First-principles data

Task: estimate the HSE06 hybrid DFT result for an added Cl atom (bonded to 1 Si at 2.07 Å; 0.4 Å into the amorphous SiO2 from the interface) at a Si dangling bond (backed by three Si, a centre of the Pb family) with added Cl (charge 0; 0.2 Å into the Si from the interface) in a stack of model structure 3 for the SiO<sub>2</sub>-on-Si(001) system (remark: one small model of the interface).
Answer: q<sub>IAO</sub>(Cl) in the ground state -0.27 e

Task: estimate the HSE06 hybrid DFT result for an added Cl atom (bonded to 1 C at 1.79 Å; 0.9 Å into the amorphous SiO2 from the interface at the Si face (0001) of 4H-SiC) at a C dangling bond (backed by three C, a C on a Si site of the top layer) with added Cl (charge 0; at the interface at the Si face (0001) of 4H-SiC) in a stack of SiO2 on the polar faces of 4H-SiC (model 4) (remark: one small model of the interface).
Answer: q<sub>IAO</sub>(Cl) in the ground state -0.03 e